Calculated properties

## amorphous InGaZnO$_4$ with a low mass density of 4.75 g cm⁻³, Zn atom (bonded to 4 O at 1.92 to 2.07 Å), defect-free, melt-quenched sample 8
r2SCAN with semicore states results
remark: such values missed their lab check; a learned potential made the glass
electric quadrupole interaction constant C_Q(⁶⁷Zn): 24.5 MHz

## Pbca-phase ZrO$_2$:Ta (Ta on 12.5% of cation sites) with compensating cation vacancies on 3.12% of cation sites, zero stress, one Zr$_{27}$Ta$_4$O$_{64}$ special quasirandom structure (SQS)
DFT-LDA results
remark: not checked against measurements
shortest pseudocubic lattice parameter: 4.958 angstrom
intermediate pseudocubic lattice constant: 5.018 angstrom
longest pseudocubic lattice parameter: 5.191 angstrom

## gaseous Nb(NH2)5⁺, doublet, cation of: pentaamidoniobium
ωB97X-D3(BJ) results
shortest center-to-ligand Nb-N distance: 1.942 angstrom
maximum centre-to-ligand Nb–N distance: 2.352 angstrom
min ∠N-Nb-N: 79 deg
∠(N–Nb–N)_max: 176 deg

## an adatom of O on free-standing monolayer 2H-MoTe2
r2SCAN+rVV10 with spin–orbit coupling results
remark: the same atoms are lower as another defect; such values missed their lab check
acceptor ionization energy (0/-): 1.23 eV
(0/-) level's depth below the conduction band minimum: -0.20 eV
position of the 0/-1 defect transition level relative to E$_{vac}$: -3.71 eV